DFT results

PBEsol predicts that MgNiCuZn (space group F-43m) (at 10 GPa) has a density of states within about 0.2 eV of the Fermi level of 0.388 states/eV per atom and a mean Fermi velocity of 8.210 10⁵ m/s.

r2SCAN gives Pd2CuSn4 (space group R-3m) (ε_biax = +0.8% in the (10-10) plane) a density of states within about 0.2 eV of the Fermi level of 0.356 states/eV per atom, an energy relative to the unstrained cell of 0.912 meV/atom and a mean in-plane stress, positive in tension of 0.892 GPa.

TPSS predicts that WMo (space group Cmmm) has a density of states within about 0.2 eV of the Fermi level of 0.534 states/eV per atom and a mean Fermi velocity of 7.686 10⁵ m/s.

LDA gives HfCuSi2 (space group P4/nmm) (ε_biax = +2.4% in the (001) plane) a density of states within about 0.2 eV of the Fermi level of 0.421 states/eV per atom.

rMS-RPBEl predicts that MoAu3 (space group P63/mmc) has a density of states within about 0.2 eV of the Fermi level of 0.972 states/eV per atom.

HSE06 predicts that CaRh3Ga2 (space group P6/mmm) (remark: doubtful) has a density of states within about 0.2 eV of the Fermi level of 0.339 states/eV per atom.

OFR2 predicts that ScIrCoIn (space group F-43m) has a density of states within about 0.2 eV of the Fermi level of 0.395 states/eV per atom and a mean Fermi velocity of 2.877 10⁵ m/s.

optB86b-vdW+U gives Gd3ScS (space group Pm-3m) a density of states within about 0.2 eV of the Fermi level of 1.360 states/eV per atom, a spin polarisation near the Fermi level of -10.94 % and a largest spin moment on one atom of 7.016 μB.

LDA gives Hf2MnVPt4 (space group Cmmm) (in the Mo2MnVPt4 lattice) a density of states within about 0.2 eV of the Fermi level of 0.781 states/eV per atom, a spin polarisation near the Fermi level of -14.84 % and a largest spin moment on one atom of 2.742 μB.

SCAN gives NbV3C4 (space group Pmmm) a density of states within about 0.2 eV of the Fermi level of 0.499 states/eV per atom.

PBEsol gives Sc5SbAs4 (space group Immm) a density of states within about 0.2 eV of the Fermi level of 0.165 states/eV per atom, a shear modulus (Hill average) of 51.36 GPa, a Young's modulus (Hill average) of 128.9 GPa, a Poisson's ratio (Hill average) of 0.254, a longitudinal speed of sound in a polycrystal of 5.487 km/s and a transverse speed of sound in a polycrystal of 3.149 km/s.

optB88-vdW predicts that Sc2S (space group P4/nmm) (ε_biax = -0.75% in the (100) plane) has a density of states within about 0.2 eV of the Fermi level of 0.783 states/eV per atom.

AM05 predicts that YPt2Ga3 (space group P6/mmm) has a density of states within about 0.2 eV of the Fermi level of 0.351 states/eV per atom.

PBEsol gives Y2TeSe (space group R3m) (+0.75% uniaxial strain along [11-20]) a density of states within about 0.2 eV of the Fermi level of 0.195 states/eV per atom, an energy relative to the unstrained cell of 0.351 meV/atom and a uniaxial stress, positive in tension of 0.619 GPa.

HSE06 predicts that Ru3Cu2Al5 (space group P2/m) (remark: doubtful) has a density of states within about 0.2 eV of the Fermi level of 0.200 states/eV per atom.

PBEsol predicts that Sc2PdCu2 (space group I4/mmm) has a density of states within about 0.2 eV of the Fermi level of 0.451 states/eV per atom.